Simulation summary

compound, symmetry, system, method, remark, surface energy [J/m²], experiment
ScInN2, R-3m, "(11-20) surface, 6.6 Å film", PET-OMat-S (machine-learned potential), -, 1.80, -
zinc-blende GaAs, F-43m, "(110) surface, 22.4 Å film", DFT-LDA, doubtful: it includes the strain energy of another functional's geometry, 0.79, "surface energy = 0.86 J/m² (zinc-blende, (110) face)"
Hf2N2S(11-20) surface, P63/mmc, thickness t = 5.4 Å, DFT (PBE), -, 1.33, -
ordered PtGe0.5Si0.5(010) surface, Pmc21, thickness t = 12.0 Å, DFT (PBEsol), -, 1.93, -